DFT (r2SCAN) run on Pt4ZnAu3 [Fmm2] finished: N(E) within ~0.4 eV of EF = 0.698 states/eV per atom, arithmetic mean of the Voigt and Reuss shear moduli = 38.39 GPa, Young's modulus E in the Hill approximation = 108.2 GPa, E_mix (ref. PtZn and PtAu, both Pmmn) = -13.00 meV per atom, VRH Poisson's ratio = 0.409, speed of sound (longitudinal, polycrystalline) = 3.650 km/s
DFT (PBEsol) run on Sr2Ca6RhAg [Fm-3m] finished: N(E) within ~0.4 eV of EF = 0.771 states/eV per atom
DFT (PBEsol) run on Mg6Ga5Al [Immm], neutral Mg vacancy (next to 2 Al, 6 Ga and 4 Mg), 36-atom cell, from the pure elements finished: formation enthalpy = 0.73 eV
MACE-MPA-0 (machine-learned potential) run on NiAg2Cu2Ir2 [Cm] finished: volume = 14.2 Å3/atom